Simulation summary

CoCuTi6 in I4/mmm
functional: PET-OMat-S (machine-learned potential)
cell volume per atom: 15 A^3/atom

Cl3CoK in P63/mmc
functional: GGA-PBEsol
remark: without LO-TO splitting
top zone-centre optical mode: 275 cm-1

Co8FeNi2Ru5 in I-42m
functional: r2SCAN meta-GGA
remark: doubtful
enthalpy of mixing ΔH_mix from the P-4m2 end members Co4Fe3Ni and Co4Ru3Ni: 13.73 meV per atom

H2O6P2Zr in P-3, two-dimensional (2D) nanosheet, 2 layers
functional: HSE06+D3
E_vac − E_VBM: 7.7 eV

Se2Y3 in R-3c
functional: r2SCAN meta-GGA
formation energy from the elements: -1.5 eV atom⁻¹

chalcopyrite AgAlS2, Ir substitutional on Al (Ir_Al), 1 in 8
functional: r2SCAN meta-GGA
total spin magnetic moment of the cell: 2 μB
maximum spin magnetic moment on a single atom: 0.966 μB

Rb2TeBr4I2 in I4/m
functional: DFT-LDA
shear modulus (VRH average): 7.96 GPa
aggregate Young's modulus Y (VRH): 21.64 GPa
C11: 40.29 GPa
C12: 10.52 GPa
C13: 22.21 GPa
C33: 46.29 GPa

CoCuTi2 in P4mm
functional: r2SCAN meta-GGA
length of lattice vector a: 3.054 angstrom
lattice parameter c: 5.934 angstrom

In4NPAs2 in Pm, O substituting for P, 1 in 4
functional: MACE-MPA-0 (machine-learned potential)
substitution energy: -1.9 eV

AsGa2In3Sb4(100) surface in Imm2, 6.7 Å film
functional: r2SCAN+D4
electron affinity (EA): 4.5 eV

ZnSnO3 in Pnc2
functional: r2SCAN meta-GGA
me*: 0.21 m_e

CuSTl in P4/nmm, two-dimensional (2D) nanosheet, 2 layers
functional: r2SCAN+rVV10
E_vac − E_VBM: 3.2 eV

CuGe2InO6 in R3, Cd substitutional on Cu (Cd_Cu), 1 in 4
functional: r2SCAN meta-GGA
substitution energy: -0.7 eV

Ba2Ga3Si in P-6m2, Sb substitutional on Si (Sb_Si), 1 in 4
functional: r2SCAN+SOC
D(E) averaged from about 0.4 eV below to about 0.4 eV above EF: 0.453 states/eV per atom

Ag3Cd2BiO6 in C2/m
functional: GGA-PBEsol
θD from the mean sound velocity: 227.3 K

CaGa2Rh3 in P6/mmm, neutral H interstitial (H_i), 36-atom cell
functional: GGA-PBEsol
D(E) averaged from about 0.4 eV below to about 0.4 eV above EF: 0.564 states/eV per atom

Au4ScV(110) surface in P4/mmm, 9.7 Å film
functional: GGA-PBEsol
calculated Eg: 0.0 eV

CuGeSr(110) surface in I41md, 4.6 Å film
functional: GGA-PBEsol
surface formation energy: 0.9 J m-2

AuPtTi(100) surface in P4/nmm, 10.1 Å film
functional: TM
remark: doubtful: it includes the strain energy of another functional's geometry
surface formation energy: 2.6 J m-2

In2PdZr(110) surface in Cmcm, 8.1 Å film
functional: WC
D(E) averaged from about 0.2 eV below to about 0.2 eV above EF: 0.565 states/eV per atom

NiAu3As8 in R-3
functional: HSE06 hybrid DFT
C33: 155.8 GPa
C44: 58.14 GPa
Hill-averaged Poisson ratio: 0.307

TaVB3 in Cmcm, (001) surface, 7.6 Å film
functional: GGA-PBEsol
calculated Eg: 0.0 eV

Hf2Pt2S3Se5 in P3m1, neutral Pt-site vacancy (V_Pt) (next to 6 Se), 48-atom cell
functional: EV93
calculated HOMO-LUMO energy gap ΔEHL: 0.103 eV

rhombohedral LaNiO3, Sc substitutional on Ni (Sc_Ni), 12.5% Sc
functional: HSE06 hybrid DFT
remark: doubtful: the cell isn't fully relaxed
D(E) averaged from about 0.4 eV below to about 0.4 eV above EF: 0.086 states/eV per atom
spin polarisation near the Fermi level: 100 %
total spin magnetic moment of the cell: 7 μB
maximum spin magnetic moment on a single atom: 1.560 μB